| Crystal | Symmetry | Case | Theory | Computed smallest direct gap [eV] |
|---|---|---|---|---|
| tetragonal ordered Al0.8Ga0.2N | I-4m2 | - | HSE | 4.647 |
| SrGeTe2 | P4/mmm | on the lattice of CaGeTe2 | TASK | 0.784 |
| trigonal SnZnSe2 | P3m1 | - | HSE06+D3(BJ) | 1.055 |
| GaAlBAs3 | Cm | - | GW (G₀W₀@r²SCAN) | 1.781 |